Computed values

formula, case, theory, remark, result
Ti(0001) with 0.8 I per nm² on its terrace, "etch step *TiI3 + *I → TiI4(g) (the Ti is an adatom, and takes I from the terrace), 1.19 nm² cell", RPBE//r2SCAN+rVV10, not checked against measurements; its electronic state is in doubt; r2SCAN+rVV10's magnetism here may be an artefact, reaction energy to the separated products 4.54 eV; surface reaction energy before product desorption 0.39 eV; energy change on desorption of the gaseous product 4.14 eV
clean In0.5Ga0.5As(110) surface, "etch step (*As)(*Br)GaBr2 → the surface without it + GaBr3(g) (GaBr3 leaving; once the site has reacted with 3 Br2), 1.46 nm² cell", RPBE//r2SCAN+rVV10, not checked against measurements; the alloy is an ordered stand-in, reaction energy to separated products -0.24 eV
(101)-oriented alpha-cristobalite SiO2 with a silanol number of 4.9 OH/nm2 (all single silanols), "reaction O-GaEt2* + O → O-GaEt(CH2CH2)* + OH (hydrogen abstraction by a radical; following O-H* + GaEt3 → O-GaEt2* + C2H6; the grafted Ga is bonded to one O and one OH of the surface), 1.63 nm² cell", rev-vdW-DF2//r2SCAN+rVV10, not checked against measurements, reaction energy from separated reactants to separated products -0.43 eV
bond-breaking step CH3CH2OH* → CH3CHOH* + hydrogen adatom on iridium (111) with a preadsorbed CH2CHCH2 density of 2.9 nm⁻², 1.03 nm² cell, optB88-vdW//rev-vdW-DF2, not checked against measurements, ΔE_rxn (species adsorbed separately) -0.08 eV
CH2C(O)CHCO* dissociation into CH2C(CH)O* and CO* on Pt(111), -, rev-vdW-DF2, not checked against measurements, ΔE_rxn (species adsorbed separately) -0.48 eV
Al(N(CH3)2)F* decomposition to AlF* and N(CH3)2* on the Al termination of NiAl(100), -, optB88-vdW//rev-vdW-DF2, this method puts whole depositions too far uphill, ΔE_rxn (species adsorbed separately) -0.14 eV
Al(CH3)2Cl2* + TiCl3* -> Ti(CH3)Cl3* + Al(CH3)Cl2* on Al-terminated Al3Ti (110), -, r2SCAN+rVV10//rev-vdW-DF2, this method puts whole depositions too far uphill; may include the slab's own magnetism, ΔE_rxn (species adsorbed separately) -0.72 eV
*H2O + *O → 2 *OH over RuAl(110) (Al/Ru-terminated), -, rev-vdW-DF2, not checked against measurements, ΔE_rxn (species adsorbed separately) -0.30 eV
"GaAs (001) (clean, c(4x4) beta reconstruction)", "reaction AsH2C(CH3)3(g) → AsHC(CH3)3* + H* (dissociative adsorption) at the two atoms of one dimer (bare As and bare As), the dimer is the middle one of its block, 1.28 nm² cell", rev-vdW-DF2//r2SCAN+rVV10, not checked against measurements; other bonds change too, product energy referenced to the separated reactants 0.46 eV
reaction Zr(cyclo[C(CH3)CHCCHCH])* → Zr* + cyclo[C(CH3)CHCCHCH]* on Al-terminated D023-ZrAl3(110), -, r2SCAN+rVV10//rev-vdW-DF2, this method puts whole depositions too far uphill, ΔE_rxn (species adsorbed separately) 1.75 eV
reaction Cu(Me-amd)* → Cu* + Me-amd* on Al/Cu-terminated η2-CuAl(001) (axes b < c < a), "Me-amd: N,N'-dimethylacetamidinate", rev-vdW-DF2, this method puts whole depositions too far uphill, ΔE_rxn (species adsorbed separately) -0.32 eV
bond-breaking step N2H4* → NH2NH* + hydrogen adatom on ruthenium (10-15) with a preadsorbed NH density of 8.9 nm⁻², 1.35 nm² cell, RPBE//rev-vdW-DF2, not checked against measurements, ΔE_rxn (species adsorbed separately) 0.40 eV